Q: What does DFT-PBEsol give for the (11$\bar{2}$0) facet of Y$_2$PTe (R$\bar{3}$m, No. 166) (6.1 Å film) (remark: doubtful)?
A: The near-Fermi-level density of states (DOS, window half-width ≈ 0.2 eV) is 0.438 states/eV per atom.